Simulation summary

## inward diffusion of O at the Si-terminated ZrSi2(021) surface, axes c < a < b, 1.6 O atoms/nm², from its most stable site up to 2.58 Å deep to that 2.58 to 5.16 Å deep
RPBE on rescaled rev-vdW-DF2 geometries results
remark: not checked against measurements; not the effective barrier, as the route passes a lower minimum that would trap the atom
energy of the saddle point relative to the starting site (without zero-point energy): 1.08 eV

## upward diffusion of subsurface fluorine at the Co/Si-terminated (110) facet of CoSi2, 8 F adatoms per cell (9.9 nm⁻²), the most weakly bound one resurfacing from its preferred site at most 2.15 Å deep to its preferred surface site while the rest remain adsorbed
BEEF-vdW on rescaled rev-vdW-DF2 geometries results
remark: not checked against measurements; the shallow and deep sites lie at nearly one depth; the layer reconstructs the surface, and other reconstructions may be lower; the saddle leads to a state with another adatom moved; not the effective barrier, as the route passes a lower minimum that would trap the atom
energy of the saddle point relative to the starting site (without zero-point energy): 0.16 eV

## inward migration of C at Si-terminated C49-TiSi2(021), axes a < c < b, 1.2 C atoms/nm², from its most stable site up to 2.37 Å deep to that 2.37 to 4.73 Å deep
BEEF-vdW on rescaled rev-vdW-DF2 geometries results
remark: not checked against measurements; the real surface would probably be partly covered by its own adatoms; a lower route may have been missed; not the effective barrier, as the route passes a lower minimum that would trap the atom
energy of the saddle point relative to the starting site (without zero-point energy): 2.68 eV

## inward migration of boron at the Al/Co-terminated (110) surface of CoAl, 1.5 B atoms/nm², from the lowest-energy site within 2.15 Å below the surface to the lowest-energy site at a depth of 2.15–4.3 Å
r2SCAN+rVV10 on rescaled rev-vdW-DF2 geometries results
remark: not checked against measurements; the slab may have a lower magnetic state; run without spin, though it may be magnetic; a host atom moved far off its site; not the effective barrier, as the route passes a lower minimum that would trap the atom
energy of the saddle point relative to the starting site (without zero-point energy): 2.95 eV

## out-diffusion of oxygen at the (111) face of rhodium, O coverage 5.3 nm⁻² (3 per cell), least strongly bound atom, lowest-energy site at depth 2.15–4.3 Å → lowest-energy subsurface site at depth ≤ 2.15 Å, others stay on the surface
rev-vdW-DF2 results
remark: not checked against measurements; not the effective barrier, as the route passes a lower minimum that would trap the atom
energy of the saddle point relative to the starting site (without zero-point energy): 1.61 eV

## outward diffusion of fluorine at the Si-terminated hexagonal MoSi2(10-11) surface, F coverage 5.6 nm⁻² (4 per cell), least strongly bound atom, lowest-energy site at depth 2.15–4.3 Å → lowest-energy subsurface site at depth ≤ 2.15 Å, others stay on the surface
RPBE on rescaled rev-vdW-DF2 geometries results
remark: not checked against measurements; metastable, as a structure with a displaced host atom lies lower; the saddle leads to a state with a displaced host atom; not the effective barrier, as the route passes a lower minimum that would trap the atom
energy of the saddle point relative to the starting site (without zero-point energy): 0.06 eV

## oxygen in-diffusion at the N-terminated ε-TaN(10-11) surface, 1.2 O atoms/nm², from the lowest-energy site within 2.15 Å below the surface to the lowest-energy site at a depth of 2.15–4.3 Å
RPBE on rescaled rev-vdW-DF2 geometries results
remark: not checked against measurements; metastable, as a structure with a displaced host atom lies lower; a lower minimum on the outer side makes the barrier from there higher; the saddle leads to a state with a displaced host atom; not the effective barrier, as the route passes a lower minimum that would trap the atom
energy of the saddle point relative to the starting site (without zero-point energy): 0.89 eV

## outward diffusion of H at the Al-terminated RuAl(100) surface, the most weakly bound atom of an adsorbed layer of 9.8 H atoms/nm² (7 per cell), with the others left on the surface, from its most stable site 2.15 to 4.3 Å deep to that up to 2.15 Å deep
RPBE on rescaled rev-vdW-DF2 geometries results
remark: not checked against measurements; not the effective barrier, as the route passes a lower minimum that would trap the atom
energy of the saddle point relative to the starting site (without zero-point energy): 0.28 eV

## hydrogen ingress at the (111) face of platinum, 2.1 H atoms/nm², from the lowest-energy site within 2.15 Å below the surface to the lowest-energy site at a depth of 2.15–4.3 Å
BEEF-vdW on rescaled rev-vdW-DF2 geometries results
remark: not checked against measurements; not the effective barrier, as the route passes a lower minimum that would trap the atom
energy of the saddle point relative to the starting site (without zero-point energy): 0.30 eV

## sulfur ingress at the stepped (211) face of iridium, 1.4 S atoms/nm², from the lowest-energy site within 2.15 Å below the surface to the lowest-energy site at a depth of 2.15–4.3 Å
r2SCAN+rVV10 on rescaled rev-vdW-DF2 geometries results
remark: not checked against measurements; a host atom moved far off its site; the saddle leads to a state with a displaced host atom; not the effective barrier, as the route passes a lower minimum that would trap the atom
energy of the saddle point relative to the starting site (without zero-point energy): 3.47 eV

## out-diffusion of chlorine at the (0001) face of titanium, 1.9 Cl nm⁻², initial state: lowest-energy site 2.15–4.3 Å deep, final state: lowest-energy site ≤ 2.15 Å deep
BEEF-vdW on rescaled rev-vdW-DF2 geometries results
remark: not checked against measurements; magnetic, but relaxed without spin; a whole plane shifted sideways, so it may depend on the slab's size; not the effective barrier, as the route passes a lower minimum that would trap the atom
energy of the saddle point relative to the starting site (without zero-point energy): 1.64 eV

## out-diffusion of oxygen at the (111) face of palladium, 1.7 O nm⁻², initial state: lowest-energy site 2.15–4.3 Å deep, final state: lowest-energy site ≤ 2.15 Å deep
RPBE on rescaled rev-vdW-DF2 geometries results
remark: not checked against measurements; not the effective barrier, as the route passes a lower minimum that would trap the atom
energy of the saddle point relative to the starting site (without zero-point energy): 0.90 eV

## F diffusing outward at the Al-terminated γ-phase TiAl(110) surface, indices of the four-atom cell, the most weakly bound atom of an adsorbed layer of 4.4 F atoms/nm² (3 per cell), with the others left on the surface, from its most stable site 2.15 to 5 Å deep to that up to 2.15 Å deep
RPBE on rescaled rev-vdW-DF2 geometries results
remark: not checked against measurements; not the effective barrier, as the route passes a lower minimum that would trap the atom
energy of the saddle point relative to the starting site (without zero-point energy): 0.36 eV

## inward diffusion of N at the Co/Si-terminated CoSi(100) surface, the most weakly bound atom of an adsorbed layer of 10.3 N atoms/nm² (8 per cell), with the others left on the surface, from its most stable site on the surface to that up to 2.15 Å deep
BEEF-vdW on rescaled rev-vdW-DF2 geometries results
remark: not checked against measurements; metastable, as a structure with another adatom moved lies over 1 eV lower; a whole plane shifted sideways, so it may depend on the slab's size; the saddle leads to a state with a displaced host atom; not the effective barrier, as the route passes a lower minimum that would trap the atom
energy of the saddle point relative to the starting site (without zero-point energy): 0.09 eV

## upward diffusion of subsurface boron at the Ni/Si-terminated (010) facet of NiSi, b < a < c setting, 1.7 B/nm², from the most stable site 2.15–4.3 Å deep to the most stable site within 2.15 Å of the surface
rev-vdW-DF2 results
remark: not checked against measurements; the saddle leads to a state with a displaced host atom; not the effective barrier, as the route passes a lower minimum that would trap the atom
energy of the saddle point relative to the starting site (without zero-point energy): 0.20 eV